Calculated properties

Ca3FeO4 [Pm-3m, no. 221] was studied in rSCAN (remark: doubtful: it includes the strain energy of another functional's geometry), where its ΔE_mix vs. Fm-3m CaO and Fm-3m FeO equals 105.4 meV atom⁻¹.
Within RPA@r2SCAN, CaFe3O4 [Pm-3m, no. 221] (remark: doubtful: the cell and its end members may not have kept one structure) is found to have a ΔE_mix vs. Fm-3m CaO and Fm-3m FeO of 104.9 meV atom⁻¹.